DFT results

With r²SCAN, we obtain for a regular Ga-O bond near the interface of HfO2 on GaN(0001) (0.0 Å into the GaN from interface 1, the Ga face, (0001), of GaN against HfO2, total charge 0, reaction: among the atoms of Ga-O + H2, a step that breaks O-Hf, O-Hf, Hf-O, Hf-O, Hf-H, Hf-O, O-Hf and H-H and forms O-H, O-Hf, Hf-O, O-Hf, Hf-O, Hf-O, Hf-H and Hf-O) (remark: one path at one site in one model; a more direct path may be much lower; may include a change elsewhere in the stack; the top is that of the reactants' approach, before the bond breaks; not checked against measurements) an energy of the transition state relative to the neutral site alone and H2 in the gas of 1.05 eV. With HSE06, we obtain for regular Zr-O bonding site near the all-amorphous interface of ZrO2 on Al2O3 (1.3 Å into the amorphous ZrO2 from interface 1, total charge 0, reaction: Zr-O + H2 → Zr-H + H-O) (remark: one path at one site in one model; an end point may not be fully relaxed; more than one step, with one saddle converged; not checked against measurements) an energy of the transition state relative to the neutral site alone and H2 in the gas of 1.60 eV. With HISS, we obtain for an O vacancy near the interface of Al2SiO5 on GaN(0001) (1.1 Å into the amorphous Al2SiO5 from interface 2, the N face, (000-1), of GaN against Al2SiO5, total charge 0, reaction: among the atoms of the O vacancy + H2, a step that breaks Al-Si and H-H and forms Al-H, Al-H, Al-H, O-Si and Si-H) (remark: one path at one site in one model; a more direct path may be much lower; not checked against measurements) an energy of the transition state relative to the neutral site alone and H2 in the gas of 2.22 eV. Calculations on an unbroken Si-O bond near the Si4O5N2-on-Si(001) interface (1.4 Å into the amorphous Si4O5N2 from interface 1, total charge 0, reaction: among the atoms of Si-O + H2, a step that breaks H-H and forms Si-H and O-H) with r²SCAN (remark: one path at one site in one model; a more direct path may be much lower; not checked against measurements) yield an energy of the transition state relative to the neutral site alone and H2 in the gas of 2.74 eV.